DFT results

compound; space group; system; method; remark; result
CuIn₄; I4/mmm, tetragonal; +1% uniaxial strain along [001]; GGA-PBE; -; "a-axis length 3.292 Å; c 21.84 Å; mass per unit volume 7.335 g cm⁻³; mean nearest-neighbor separation 3.042 Å; shortest In nearest-neighbour distance 2.874 Å; largest In–ligand distance in the first coordination shell 3.445 Å"
Cd₂ZnS₂Se; I4̄m2, tetragonal; -0.5% biaxial strain in the (001) plane; GGA-PBEsol; -; volume per atom 23.8 Å3/atom
C54 titanium disilicide; -; +1% biaxial strain in the (001) plane; WC; -; DOS within ~0.2 eV of EF 0.372 states/eV per atom
Al₇P₃As₂Sb₂; R3m, rhombohedral; -1.5% biaxial strain in the (0001) plane; WC; doubtful: the gap is so narrow that the bands may be crossed or inverted; calculated minimum direct energy gap 0.735 eV
AlCu; P6̄m2, hexagonal; -; GGA-PBE; without LO-TO splitting; highest optical phonon frequency at Γ 302 cm^-1
Na₄H₃F; P4/mmm, tetragonal; +0.75% shear strain between [110] and [001]; SevenNet-l3i5 (machine-learned potential); without LO-TO splitting; highest optical phonon frequency at Γ 940 cm^-1
Ga₂AlN₃; P3m1, trigonal; +1.5% biaxial strain in the (0001) plane; GGA-PBEsol; -; volume per atom 11.3 Å3/atom
Zn₂AsBr; R3m, rhombohedral; -; LDA; without LO-TO splitting; highest optical phonon frequency at Γ 279 cm^-1
wurtzite zinc(II) oxide; -; -; PW91; -; min. optical phonon freq. at Γ (imag. as negative) 106.5 cm^-1
NaAgCrF₆; P321, trigonal; -; PBE+U; -; maximum local spin moment 2.830 μ_B
CdZnSn2O6; R3; +2% biaxial strain in the (10-10) plane; GGA-PBEsol; -; volume per atom 12.5 Å3/atom
PdCoGe₂; Pmm2, orthorhombic; -; MACE-MPA-0 (machine-learned potential); -; formation energy -0.17 eV/atom